Computed values

Compound  Space group  System  Theory  Result
Sn3Ge3N8  P-6  C substituting for N (next to 3 Sn), 1 in 16  GGA-PBEsol  calculated gap between filled and empty levels 0.000 eV
ordered W0.5Mo0.5S0.5Te1.5  #156  -  rVV10  calculated gap between filled and empty levels 0.138 eV
calcite-type CoCO3  -  neutral point defect V_O, 40-atom host supercell  HSE  calculated gap between filled and empty levels 3.669 eV; net spin moment of the cell 0.000 μB; largest spin moment on one atom 2.654 μB
Ge5Si  #156  point defect P_Si (site 2 of 2), sublattice concentration 1/6  GGA-PBEsol  calculated gap between filled and empty levels 0.000 eV
Ca2SrMgSi2  #14  point defect La_Ca (8-fold site), sublattice concentration 1/8  PBEsol0  calculated gap between filled and empty levels 0.000 eV
GeSi2N4  #122  point defect C_N, sublattice concentration 1/16  HSE06@PBE  calculated gap between filled and empty levels 2.260 eV; net spin moment of the cell 1 μB; largest spin moment on one atom 0.228 μB
ordered Si0.5Ge0.5  #166  point defect As_Si, sublattice concentration 1/14  GFN1-xTB (tight binding)  calculated gap between filled and empty levels 0.000 eV
HfSnSe4  #164  point defect Sb_Sn, sublattice concentration 1/4  PBE+rVV10L  calculated gap between filled and empty levels 0.000 eV
PbSnS2  #166  neutral point defect S_i, 28-atom host supercell  GGA-PBE  calculated gap between filled and empty levels 0.087 eV
SrB6  #221  neutral point defect V_Sr, 56-atom host supercell  optB88-vdW  calculated gap between filled and empty levels 0.000 eV
GaAl2AsSb2  #1  -  PBE+D4  calculated gap between filled and empty levels 0.182 eV
ordered AlAs0.5P0.5  #156  neutral point defect Al_P (site 1 of 2), 32-atom host supercell  HSE  calculated gap between filled and empty levels 0.000 eV